Computed values

[HSE06 hybrid DFT] Hf4Au4InGa3 (space group P-43m, no. 215): lowest optical-branch frequency at the BZ center (negative for an imaginary mode) = 85.10 1/cm
[AM05] In5NP2As2 (space group R3m, no. 160), -2.4% biaxial strain in the (0001) plane: V/N = 24.2 Å³ per atom
[DFT (PBEsol)] Pb2SiC (space group P3m1, no. 156): enthalpy of formation = 0.64 eV per atom
[DFT (PBEsol)] ZnLaSn (space group P4/nmm, no. 129), on the lattice of MgLaSn: DOS within ~0.2 eV of E_F = 0.777 states/eV per atom, Drude plasma energy ħω_p averaged over directions = 3.294 eV, in-plane Drude plasma frequency = 3.700 eV, bare c-axis plasma frequency ω_p,c = 2.275 eV, mean ρ_0 × λ over crystal directions = 19.04 10⁻¹⁶ Ω m², ab-plane ρ × λ = 16.15 10⁻¹⁶ Ω m²
[DFT (PBEsol)] Hf2Mn3Ga (space group R-3m): incompressibility = 199 GPa
[DFT (PBEsol)] Ca8AgAu3 (space group P422, no. 89): c44 = 13.49 GPa, Hill-averaged Poisson ratio = 0.317, polycrystalline longitudinal elastic wave velocity v_l = 3.431 km/s, v_t (polycrystal) = 1.778 km/s, Θ_D (elastic) = 193.5 K
[r2SCAN meta-GGA] Mn2FeB2 (space group Cmmm, no. 65): DOS within ~0.2 eV of E_F = 0.402 states/eV per atom, spin polarization near E_F = -0.03 %, maximum atom-resolved spin moment = 2.628 μB
[r2SCANh] SnSi11 (space group Pmm2, no. 25): theoretical smallest valence-to-conduction band gap at the same k-point = 0.930 eV
[r2SCAN meta-GGA] Mg2SO (space group Cmmm, no. 65), +5.4% shear strain between [010] and [100] (remark: without LO-TO splitting): highest phonon wavenumber at q = 0 (without LO–TO splitting) = 548 1/cm
[DFT-LDA] CsKF2 (space group R-3m, no. 166): enthalpy of formation = -2.86 eV per atom
[PET-OMat-S (machine-learned potential)] BaTl2Se4 (space group Cccm): V/N = 34.0 Å³ per atom
[DFT-LDA] NbNiAl (space group F-43m, no. 216): enthalpy of formation = -0.38 eV per atom
[SevenNet-l3i5 (machine-learned potential)] KO2Cl (space group Cmcm, no. 63): enthalpy of formation = -0.72 eV per atom
[GAM] K3Ag3P2 (space group R-3m, no. 166) (remark: doubtful: it includes the strain energy of another functional's geometry): enthalpy of formation = -0.15 eV per atom
[PBEsol+SOC] Mn3CuN (space group P-4m2): theoretical bandgap energy = 0.00 eV
[DFT-LDA] AlGe3C3N (space group Pm): polycrystalline longitudinal elastic wave velocity v_l = 8.562 km/s, v_t (polycrystal) = 5.310 km/s, Θ_D (elastic) = 778.4 K
[DFT (PBEsol)] LaNaO2 (space group R-3m, no. 166), on the lattice of LaCuO2 (remark: without LO-TO splitting): highest phonon wavenumber at q = 0 (without LO–TO splitting) = 713 1/cm
[DFT (PBEsol)] LiLuS2 (space group R-3m, no. 166): V/N = 18.7 Å³ per atom
[MACE-MPA-0 (machine-learned potential)] BeCdSn2Sb3As (space group Cm, no. 8): v_t (polycrystal) = 1.746 km/s, Θ_D (elastic) = 187.7 K
[r2SCAN+D3(BJ)] Au2AgAl (space group R-3m, no. 166) (remark: without LO-TO splitting): highest phonon wavenumber at q = 0 (without LO–TO splitting) = 329 1/cm
[optB88-vdW] In2Al5Sb7 (space group R3m, no. 160): CBM effective mass = 0.06 m_0
[HSE06+D3(BJ)] Ca3Sb2S4Te2 (space group R-3m), -1.5% biaxial strain in the (0001) plane: lowest optical-branch frequency at the BZ center (negative for an imaginary mode) = 30.14 1/cm
[MS-B86bl] Sc3In3GaN7 (space group R3m, no. 160), +1% biaxial strain in the (0001) plane: theoretical smallest valence-to-conduction band gap at the same k-point = 1.212 eV
[DFT (PBEsol)] VTaCN (space group P31m, no. 157): V/N = 10.5 Å³ per atom
[BEEF-vdW] W5VN6 (space group P-6m2, no. 187): DOS within ~0.4 eV of E_F = 0.530 states/eV per atom
[DFT (PBEsol)] CdAlSbSe (space group R3m, no. 160): c13 = 32.09 GPa, c33 = 95.45 GPa, c44 = 19.09 GPa, Hill-averaged Poisson ratio = 0.312, polycrystalline longitudinal elastic wave velocity v_l = 4.060 km/s, v_t (polycrystal) = 2.123 km/s
[DFT (PBEsol)] Na2AgTlBr3Cl3 (space group P1, no. 1) (remark: doubtful): orientationally averaged effective hole mass (harmonic average) = 1.199 m_0
[PBEsol+D3] Zn5STe4 (space group Imm2, no. 44): CBM effective mass = 0.10 m_0
[PET-OMAD-S+D3(BJ) (machine-learned potential)] Ag2AlGaO4 (space group P-3m1, no. 164), 1 + 1 superlattice: V/N = 11.2 Å³ per atom
[HSE06 hybrid DFT] NbRhSb (space group F-43m, no. 216): V/N = 19.4 Å³ per atom
[r2SCAN meta-GGA] LuCoF6 (space group R-3): net spin moment = 0.50 μB per atom
[DFT (PBEsol)] BaInAlGe2 (space group P3m1, no. 156) (remark: without LO-TO splitting): highest phonon wavenumber at q = 0 (without LO–TO splitting) = 252 1/cm